Calculated properties

## GaAlO3, (100) film, about 12 Å thick (on the ordered crystal's own axes), with Sc for the outermost Al
DFT (PBE) results
electron affinity: 2.96 eV

## B6C3SeS2, 2D sheet
vdW-DF2 results
remark: doubtful
electron affinity: 3.36 eV

## Janus SnSSe, 2D sheet, 3 layers
RPBE+D3 results
remark: doubtful
electron affinity: 4.88 eV

## TlAlPAs (P3m1), (11-20) surface, 6.2 Å film
WC results
electron affinity: 4.67 eV

## Li4PH (No. 88), (001) facet, 9.0 Å film
DFT (r2SCAN) results
electron affinity: 1.66 eV

## ordered Cd0.5Hg0.5Te (No. 156), (11-20) facet, 6.9 Å film
hybrid DFT (HSE06) results
electron affinity: 3.68 eV

## TiO2 (No. 62), (001) facet, 9.0 Å film
TPSS results
electron affinity: 3.84 eV
observed: TiO2 (rutile, P42/mnm): electron affinity 4 eV (single crystal, derived from Au barrier height, assuming effective mass 9 m0, Au Schottky barrier)

## TiSiC2 (No. 160), (11-20) facet, 4.8 Å film
DFT-LDA results
electron affinity: 4.09 eV